Compound; Space group; Case; Functional; Remark; Cleavage energy E_cl [J m⁻²]
1T-HfSe2; -; 2D sheet, 1 monolayer; SevenNet-0+D3(BJ) (machine-learned potential); -; 0.46
3R-WS2; R3m; sheet, 2 layers; SevenNet-0+D3(BJ) (machine-learned potential); -; 0.53
BiSbTe3; R3m; 2D sheet, 3-layer; PBE+D3(BJ); -; 0.47
CdI2-type PtSe2; -; 2D sheet, 2-layer; GGA-PBE; doubtful: it includes the strain energy of another functional's geometry; -0.12
rhombohedral MoS2; -; 2D sheet, 3-layer; PET-MAD-S 1.6+D3(BJ) (machine-learned potential); -; 0.52
rhombohedral graphite (C); R-3m; 2D sheet, 3-layer; rev-vdW-DF2; -; 0.40
As2Se3; C2/m; 2D sheet, 2-layer; LDA; -; 0.36
Pt4SeS7; P3m1; 2D sheet, 1 monolayer; PBE+D3(BJ); -; 0.58
Mo2SeTe3; P21/m; 2D sheet, 2-layer; LDA; -; 0.25
GaInSe2; R3m; 2D sheet, 1 monolayer; PET-OMat-S+D3(BJ) (machine-learned potential); -; 0.31
NbSe2; P63/mmc; 2D sheet, 1 monolayer; optB88-vdW; -; 0.46
BiSbSeTe2; R3m; sheet, 1 layer; PBE+D3(BJ); -; 0.45